Computed values

Crystal  Space group  Functional  Result
ScCo2  Fd-3m  r²SCAN+rVV10  net magnetization 0.69 Bohr magnetons per atom
Ga3Sr  No. 141  r²SCAN+rVV10  D_calc 5.58 g/cc; ΔE vs. competing phases 2 meV atom⁻¹; E_coh 3.29 eV/atom; D(EF) 0.26 per eV per atom
CdYKTe3  No. 186  r²SCAN+rVV10  net magnetization 0.00 Bohr magnetons per atom
LaTlSe2  No. 166  r²SCAN  low-frequency dielectric constant 21.2
CsKMg2F6  P4/mmm  r²SCAN, quasi-harmonic to first order  r²SCAN orientation-averaged coefficient of linear thermal expansion at 300 K 20.1 ppm/°C; thermodynamic Gruneisen parameter γth at T = 300 K from the r2SCAN meta-GGA 1.63; isochoric temperature derivative of pressure at 300 K from r2SCAN 4.29 MPa/K
Pt3Ge2  No. 63  r²SCAN  hyperbolic window width ΔE 0.00 eV; chroma √(a*² + b*²) 4; L* colour parameter 78; CIELAB red–green component 2; CIELAB b* 4; lowest of the three principal plasma energies 4.48 eV
beta-SrSi2  I41/amd  r²SCAN, from the optical spectrum  ħω_p (Drude) 3.65 eV
filled skutterudite Os4LaP12  No. 204  r²SCAN  net magnetization 0.00 Bohr magnetons per atom
Li2ZrC3N6  No. 167  r²SCAN+D4  net magnetization 0.00 Bohr magnetons per atom
TaZr3CN3  No. 123  r²SCAN  ΔHf -1.53 eV/atom
Ta2TlSe4  No. 44  r²SCAN  atomic volume 25.5 Å³/atom
PtRbCsP2  No. 63  r²SCAN+rVV10, harmonic  max. phonon freq. (r2SCAN) 508 cm⁻¹; frequency of the leading phonon instability in r²SCAN (negative, 0 if no mode is unstable) 0 cm⁻¹; lowest Γ-point optical phonon frequency (r2SCAN, negative if imaginary) 45 cm⁻¹; centroid of the Rb-projected phonon DOS calculated with r2SCAN 81 cm⁻¹; square root of the one-axis MSD of rubidium atoms at 0 K calculated with the r²SCAN functional 0.0526 Å; mean force constant of Rb (r2SCAN) 36 N/m